Calculated properties

PBEsol+D3(BJ) run on C₁₆H₂₀S₂ (P1̄, #2) finished: volume = 8 Å³ per atom
HSE06 run on VMn4Mo5 (P4/mmm) finished: density of states N(E) averaged over approximately E_F ± 0.2 eV = 0.622 states/eV per atom
r2SCAN run on W₆Cu₇ (R3̄m, #166) finished: density of states N(E) averaged over approximately E_F ± 0.4 eV = 0.666 states/eV per atom
SevenNet-0 (machine-learned potential) run on CaCoPd₂Ga₄ (R3̄m, #166) finished: shear modulus (VRH average) = 15.76 GPa, polycrystalline Young's modulus (Hill) = 44.40 GPa, elastic constant C11 = 132.3 GPa, elastic constant C12 = 94.44 GPa, elastic constant C13 = 56.92 GPa, elastic constant C33 = 86.35 GPa